DFT results

Q: What does LDA give for Ga2BAs2Sb [Imm2] (remark: doubtful: it includes the strain energy of another functional's geometry)?
A: The ΔHf is -0.08 eV per atom.